First-principles data

LaZrO2 (space group C2/m) by r²SCAN (remark: the magnetic order is undecided) → site magnetic moment (max.) 0.07 μ_B, magnetisation μ0M 0.02 T, unsigned degree of spin polarisation at EF 19 %
Sr2CuTaO6 (space group I4/m), transition: Néel by HSE06 fit to orders → mean-field Néel temperature T_N from HSE06 energy mapping 206 K, paramagnetic Curie temperature θp by energy-mapping analysis with HSE06 -196 K, magnon bandwidth from HSE06 energy mapping 54 meV, magnon velocity from HSE06 energy mapping 38.9 km s⁻¹
BeCN2 (space group Pc) by r²SCAN → crystallographic density Dx 2.84 g cm⁻³, energy above the lowest-energy combination of other phases 115 meV/atom, E_coh 5.73 eV per atom
TlCd5O(OH)6F5(120) surface (space group P1) by r2SCAN+rVV10 → surface energy 0.8 J m-2
C3O6 (space group P41212) by optB86b-vdW → magnetic moment per atom 0.0 Bohr magnetons per atom
Cs4RbAu4 (space group I4/m) by HSE06 → computed band gap Eg 0.0 eV
InWN3 (space group C2/m) by r²SCAN → volume per atom 13 Å³/atom
CuIn2Si2N5 (space group Cmc21) by r2SCAN+rVV10 → crystallographic density Dx 5.66 g cm⁻³, energy above the lowest-energy combination of other phases 58 meV/atom, E_coh 4.93 eV per atom